First-principles data

Calculations on a (100)-oriented surface of Co₃Ni₈ in C2/m (thickness t = 7.5 Å) with LDA (VWN) yield a density of states within about 0.2 eV of the Fermi level of 1.380 states/eV per atom, a spin polarisation near the Fermi level of -74.64 % and a largest spin moment on one atom of 1.818 μB.
With LDA, we obtain for a (101)-oriented surface of AgAl₃ in P4/nmm (thickness t = 11.3 Å) (remark: doubtful) a density of states within about 0.2 eV of the Fermi level of 0.386 states/eV per atom.
With HSE06, we obtain for a (112̄0)-oriented surface of Hf₂PSe in R3m (thickness t = 7.2 Å) a density of states within about 0.2 eV of the Fermi level of 0.271 states/eV per atom.
With PBEsol, we obtain for a (010) film of Nb3MoRu2 (about 13 Å thick ({110} on the underlying cubic axes)) a density of states within about 0.2 eV of the Fermi level of 0.802 states/eV per atom.
Calculations on the (001) surface of NpS2 in P4/nmm (7.5 Å film) with PBEsol+SOC yield a density of states within about 0.2 eV of the Fermi level of 1.959 states/eV per atom, a largest spin moment on one atom of 3.174 μB and a largest orbital moment on one atom, in size of 2.568 μB.
With PBEsol, we obtain for a (001) film of Sr₂PdIn₂ (around 11 Å in thickness, indices relative to the ordered structure's axes, outermost In exchanged for Ga) a density of states within about 0.2 eV of the Fermi level of 0.728 states/eV per atom.
With HSE06, we obtain for a (100)-oriented surface of YPd₅Al₂ in I4/mmm (thickness t = 4.1 Å) (remark: doubtful) a density of states within about 0.2 eV of the Fermi level of 0.483 states/eV per atom.
With r2SCAN+rVV10+SOC, we obtain for a sheet of RuI3 in R-3 (5 layers) a density of states within about 0.2 eV of the Fermi level of 1.018 states/eV per atom.
With r²SCAN, we obtain for a (001)-oriented surface of BaIrGe in P2₁3 (thickness t = 6.7 Å) a density of states within about 0.2 eV of the Fermi level of 0.417 states/eV per atom.
Calculations on a (100)-oriented surface of TaMo in C2/m (thickness t = 15.9 Å) with MS0 (remark: doubtful) yield a density of states within about 0.2 eV of the Fermi level of 0.666 states/eV per atom.
With r²SCAN, we obtain for a (010)-oriented surface of Au₂Sn₂Sb in Cmc2₁ (thickness t = 6.3 Å) (remark: doubtful) a density of states within about 0.2 eV of the Fermi level of 0.540 states/eV per atom.
Calculations on a (101̄0)-oriented surface of PtAgBi₂ in P3̄m1 (thickness t = 11.5 Å) with PBEsol yield a density of states within about 0.2 eV of the Fermi level of 0.421 states/eV per atom.
Calculations on a (0001) film of Mg₆Ir₂Rh (around 8 Å in thickness, indices relative to the ordered structure's axes, outermost Mg exchanged for Hg) with HSE06 yield a density of states within about 0.2 eV of the Fermi level of 0.369 states/eV per atom.
With r²SCAN, we obtain for a (001)-oriented surface of Ti₆CN₂ in P4₂/mnm (thickness t = 4.6 Å) a density of states within about 0.2 eV of the Fermi level of 1.058 states/eV per atom.
Calculations on a (112̄0)-oriented surface of Ru₃CuAl₂ in P3̄m1 (thickness t = 6.3 Å) with HISS yield a density of states within about 0.2 eV of the Fermi level of 0.646 states/eV per atom.
With WC, we obtain for a (100) film of ZrAuCu (t ≈ 8 Å, outermost Au atoms replaced with Ag) a density of states within about 0.2 eV of the Fermi level of 0.692 states/eV per atom.